Computed values

tetragonal CuFeAlO4 in No. 91 / r²SCAN+U / spin splitting between the valence band edges: 0.57 eV / opposite-spin conduction band edge above the CBM: 1.07 eV
monoclinic MnPtSbO6 in No. 15 / r²SCAN+U / spin splitting between the valence band edges: 0.16 eV / opposite-spin conduction band edge above the CBM: 2.02 eV
monoclinic K3Np2PuSe6 in No. 12 / r²SCAN+rVV10 / spin splitting between the valence band edges: 1.59 eV / opposite-spin conduction band edge above the CBM: 0.85 eV
orthorhombic Ce2PuN4 in No. 55 / r²SCAN / spin splitting between the valence band edges: 1.01 eV / opposite-spin conduction band edge above the CBM: 0.13 eV